DFT results

formula & space group & system & method & surface energy σ [J/m²] \\
\hline
trigonal Cr$_2$UO$_6$(10-11) slab & P-31m & - & DFT-r2SCAN & 1.43 \\
Ti2RuCu2 & I4/mmm & (001) surface & DFT (LDA) & 2.47 \\